Simulation summary

At the rev-vdW-DF2 level, an Al/Cu-terminated η2-CuAl(001) slab (axes b < c < a) with adsorbed CH (1.23 nm² of surface per periodic cell) (remark: not checked against measurements) shows an average formation energy per adsorbate with respect to CH4 and H2 gases, 0.8 adsorbates/nm² of 1.37 eV and an average formation energy per adsorbate with respect to CH4 and H2 gases, 4.1 adsorbates/nm² of 1.42 eV.

According to rev-vdW-DF2, acac-covered RuAl(110) with Al/Ru termination (1.77 nm² cell, acac: acetylacetonate) (remark: not checked against measurements; the surface itself rearranges; a forced packing, past saturation) has a ΔEf per adsorbate at θ = 4.5 nm⁻² (ref. CH4(g), H2O(g), H2(g)) of 5.03 eV.